Simulation summary

tetragonal KNbO3 (P4mm) was studied in DD-RSH-CAM, where its theoretical smallest direct gap equals 5.005 eV.